Simulation summary

Ti_Cu substitution at the CSL Σ5 (310)[001] symmetric tilt boundary in θ CuAl2, one solute atom per 0.91 nm²; RPBE (remark: not checked against measurements; a lower, rearranged form isn't counted); E_seg,min (from a substitutional site in bulk CuAl2, negative if bound): -0.34 eV
methylated amorphous SiO2 (a model of SiOCH), with 2.8 Si-CH3 and 1.4 OH per nm², reaction O-H* + Ru(EtCp)2 → O-Ru(EtCp)* + EtCpH (Ru(EtCp)2 = bis(ethylcyclopentadienyl)ruthenium) at a full inhibitor layer of (dimethylamino)trimethylsilane (bound by SiMe3(NMe2) + H* → SiC3H9* + C2H7N; 0.7 per nm²), 1.45 nm² cell, gas at 10 Pa; transition-state theory on HSE06-D3(BJ)//r²SCAN+rVV10 (remark: not checked against measurements; one patch of a glass that a learned potential made; the slab may have a lower form; with estimated vibrations); Arrhenius parameter E_a for the rate constant from the adsorbed state at 250 °C: 2.59 eV; log k (base 10, k in s⁻¹) for the surface reaction from the adsorbed state at 250 °C: -11.8; log10 of the reverse rate constant in s⁻¹ at 250 °C: 8.3; Arrhenius-form activation energy for release of the gaseous product from the surface at 250 °C: 1.16 eV; log10[k_des(product) (s⁻¹)] at 250 °C: 8.1; log10 of the reaction probability per impingement at T = 250 °C: -23.6
reaction of InCl3 with N2H4 to form In(NH2NH)Cl2 and HCl in the gas phase; collision-limit rate theory on CCSD(T)//ωB97X-D3(BJ) (remark: the same calculation in ωB97M-V missed its lab check on rates; no saddle was found, and the real rate may be far lower; the pair may be trapped as a complex); upper bound on log10 k_HPL at 100 °C (k in cm³/molecule/s): -21.6; upper bound on log10 k_HPL at 200 °C (k in cm³/molecule/s): -19.0; upper bound on log10 k_HPL at 300 °C (k in cm³/molecule/s): -17.3; upper bound on log10 k_HPL at 400 °C (k in cm³/molecule/s): -16.1
F-doped silicon oxide (SiOF) with 7 at.% F (amorphous Si36F8O68 model), reaction Si-O + NH3 → Si-NH2 + H-O of one molecule with one Si-O bond, at the bond with the lowest transition state found; r²SCAN on r²SCAN+rVV10 geometries (remark: barely checked against measurements; the glass is a bond-switching model; probably about 0.2 eV too low, to judge by coupled cluster on molecules; includes the molecule's move from another atom, where it may react more easily); barrier height from the molecule's lowest-energy configuration adjacent to the bond: 0.84 eV
gaseous W(SiH3O)(OH)Cl2; ωB97M-V//ωB97X-D3(BJ); ground-state spin multiplicity: 3
(Ta, N) co-doped anatase TiO2 (2 Ta_Ti + 2 N_O in 8 f.u.), lowest arrangement found, stress-free, space group P2221, the ideal anatase cell's axes a ≤ b, single domain at 0 K and fixed strain; r²SCAN+rVV10 with PBEsol's Born charges and ε∞ (remark: this method missed its lab check); Tr(ε_static)/3: 48.5; static relative permittivity along the a axis: 59.4; total (electronic + ionic) dielectric constant along b: 59.4; total (ionic + electronic) dielectric constant in the c direction: 26.8
NbN (#225), in tension along [111], other stresses relaxed; r2SCAN meta-GGA (remark: in r2SCAN the structure is unstable, or nearly so, even before it's strained); lateral strain normal to both the tensile axis and [1-10] at 30% elongation: -7.8 %; lateral strain normal to both the tensile axis and [1-10] at 32.5% elongation: -8.1 %; lateral strain normal to both the tensile axis and [1-10] at 35% elongation: -8.3 %; lateral strain normal to both the tensile axis and [1-10] at 37.5% elongation: -8.4 %; lateral strain normal to both the tensile axis and [1-10] at 40% elongation: -8.5 %; lateral strain normal to both the tensile axis and [1-10] at 42.5% elongation: -8.6 %
clean GaSb (110) facet, reaction Sn (adatom) + Ga (top layer) → Sn (top layer) + Ga (adatom) (an adatom's exchange into the top layer), 1.58 nm² cell; r²SCAN+rVV10 (remark: not checked against measurements); activation energy barrier (E_a): 1.05 eV; reverse reaction barrier: 1.15 eV
dissociation of adsorbed RhCl(PF3)2 to adsorbed RhCl(PF3) and PF3 on the Rh(111) surface with NH preadsorbed at a coverage of 5.7 nm⁻², 1.57 nm² cell; r²SCAN+rVV10//rev-vdW-DF2 (remark: the same calculation in rev-vdW-DF2 missed its lab check on clean surfaces' barriers; the barrier may be too high, as the path starts above the reactants' lowest state; an earlier saddle may be higher; the slab's lower magnetic state isn't used); activation barrier relative to the adsorbed reactant: 0.52 eV; apparent activation energy relative to the gas-phase reactant: -2.95 eV; transition-state energy relative to that on the clean surface, both referenced to the gas phase: 0.72 eV
an isolated pair of neutral Sb and Xe atoms, lowest electronic state found, relative to the separate atoms; scalar-relativistic PBE0 (remark: not checked against measurements); interaction potential at an internuclear distance of 0.8 Å: 789.5 eV; interaction potential at an internuclear distance of 0.9 Å: 505.3 eV; interaction potential at an internuclear distance of 1 Å: 326.4 eV; interaction potential at an internuclear distance of 1.1 Å: 215.8 eV; interaction potential at an internuclear distance of 1.2 Å: 146.7 eV; interaction potential at an internuclear distance of 1.3 Å: 102.1 eV
gaseous tetrafluoroethylene (C2F4), C atom (bonded to 2 F and C; one of 2 alike), isolated molecule; PBEsol ΔSCF on r²SCAN+rVV10 geometries; C 1s binding energy (referenced to the vacuum level, calibrated to one measured line): 296.25 eV; C 1s core-level shift with respect to C bound to 4 H atoms in gaseous CH4: 5.41 eV
B interstitial solute at the (111) TB in MnP-type NiSi, one solute atom per 1.14 nm²; RPBE (remark: not checked against measurements; the cut leaves faces that lie above the crystal's plain ones); Rice-Wang ΔW_sep per solute, no solute migration to a better surface site after cleavage (< 0 embrittling): 0.83 eV
a-In–Ga–Zn–O with cation ratio In:Ga:Zn = 10:1:1, O atom (bonded to 3 In and 1 Ga; to 2 In and 1 Ga without the defect; 1.96 Å from the defect) at interstitial H (charge -1; as a hydroxyl; nearest metals In at 2.4 Å, In at 2.5 Å, In at 2.5 Å, In at 2.6 Å and In at 3.1 Å); r2SCAN meta-GGA (remark: not checked against measurements; a learned potential made the glass; it may ionize in a larger cell; metals trap two of the electrons, and in HSE06 such forms are almost never as stable as charge +1; includes a lasting rearrangement of the glass; without the cell's charged background, about 0.2 eV higher per unit of positive charge; with the core hole its sign may differ); ΔE_B(O 1s, initial state) with respect to the pristine-film O average: 0.29 eV; initial-state O 1s core-level shift (CLS) from the same atom's binding energy in the pristine structure: 0.46 eV
tetragonal (P42/nmc) HfO2 with Si on 6.25% of the cation sites, stress-free, one quasi-random Hf30Si2O64 cell; DFT (PBEsol) (remark: not checked against measurements; the tetragonal cell is distorted, and is tetragonal only on average); shortest axis of the pseudocubic unit cell: 5.025 angstrom; length of the middle pseudocubic axis: 5.043 angstrom; longest edge of the pseudocubic cell: 5.180 angstrom
regular Al-O bonding site near the all-amorphous interface of Al2O3 on InGaZnO4, 0.8 Å into the amorphous Al2O3 from interface 2, total charge 0, reaction: Al-O + H2 → Al-H + H-O; r2SCAN meta-GGA (remark: one path at one site in one model; a doubtful saddle; no saddle lies above both ends; only H's modes are counted; not checked against measurements); zero-point energy contribution to the forward reaction barrier for hydrogen (¹H): 0.011 eV; zero-point energy correction to the forward activation energy, with deuterium: 0.008 eV; zero-point contribution to the barrier of the back reaction with hydrogen: 0.000 eV; ΔZPE of the reverse barrier with deuterium: 0.000 eV; zero-point energy correction to the reaction energy, with hydrogen: 0.011 eV; change in reaction energy due to zero-point energy, deuterated: 0.008 eV
freestanding (011)-oriented ZrO2 thin film 8 cation layers thick, cut from the ferroelectric orthorhombic Pca2_1 phase, polar axis c, with 1 NH3 taken up on each face per 38 Å² cell; r²SCAN+rVV10 (remark: not checked against measurements; it may have no barrier to the lower form; only metastable); CN_eff (cation layer 7 from the polarization's positive face): 6.3; CN_eff (cation layer 8 from the polarization's positive face): 5.8
ligand exchange [Cu(H2O)6]²⁺ + C3H3N2⁻ ⇄ [Cu(C3H4N2)(OH)(H2O)3]⁺ + 2 H2O in aqueous medium, ligand, in any protonation state: pyrazole; r²SCAN-D4/SMD//B3LYP-D4 with no outer waters (remark: the same calculation in ωB97M-V/SMD missed its lab check; the method's mean absolute error on like measurements is 8.8 log units); log10 of the association constant at 25 °C: 20.8
Ir substituting for Al at the coincidence interface of IrAl(110) with Ta-terminated WC-type TaN(0001), one antisite atom per 1.14 nm², matched at 9:16 surface cells, rotated by 5.9°, TaN strained by -0.4% and -4.2%; RPBE (remark: not checked against measurements; an idealized interface, with no sites tried inside the TaN); E_seg,min (from a substitutional site in bulk IrAl, negative if bound): -2.25 eV
CH3NCH2 adsorbate on Cu(111); r²SCAN+rVV10//rev-vdW-DF2 (remark: the same calculation in rev-vdW-DF2 missed its lab check); E_ads (negative if bound): -0.98 eV; E_form (ref. CH4(g), NH3(g), H2(g)): 2.51 eV
gas-phase reaction Rh(EtCp)(CO)2 + NH3 → Rh(NH2)(CO)2 + EtCpH; PBE0-D3(BJ) (remark: not checked against measurements; the saddle lies below the separated products; the barrier from the reactants' complex may be much higher); ΔH‡ (298 K), one step, relative to separated reactants: 116.0 kJ/mol; ΔS^‡ of the elementary step at 298 K and 1 bar, vs. separated reactants: -153 J/(mol K)
Ru (3-1-20) surface (#194), unreconstructed, terrace ending in a close pair of planes, vicinal to (10-10), lowest-energy edge termination in PBEsol, whose least coordinated atom is Ru with 7 neighbours; RPBE on rescaled PBEsol geometries (remark: not checked against measurements); E_vac − E_F: 4.32 eV; vs measured: Ru (hexagonal close packed, P63/mmc): work function = 4.71 eV
gas-phase reaction CH3N(CH3)CH2CHCH2 → N(CH3)2 + CH2CHCH2; a collision-limit estimate on PBE0-D3(BJ) with Lindemann falloff (remark: not checked against measurements); log10(k_max / s⁻¹) at 300 °C in 100 Pa N2, with k_max an upper bound on the rate constant: -3.2
Mn_2 cluster on the bare TiN(111) surface with Ti as the outermost layer, lowest flat-lying form; DFT (PBEsol) (remark: the slab's magnetism may be an artefact); closest Mn···Mn contact within the cluster: 2.33 angstrom; d_min to surface Ti: 2.36 angstrom; Σq_Bader over the cluster atoms: -1.04 e; cluster-projected net spin moment, Hirshfeld scheme: 5.8 μ_B; cluster/support interaction energy with the isolated cluster kept at its adsorbed geometry (positive for attraction): 6.36 eV
hydroxylated MgO(111), with 13.1 bridging OH per nm², after replacing 9.8 OH per nm² by Cl, reaction OH(surface) + 1/2 Cl2(g) → Cl(surface) + 1/2 O2(g) + 1/2 H2(g), 0.92 nm² cell; HSE06//r²SCAN+rVV10 (remark: not checked against measurements; a rebuilt layer, which a real surface needn't reach; this coverage is unstable against its neighbours, or a lower structure was missed); mean energy change of the reaction on going from zero to this coverage: 1.96 eV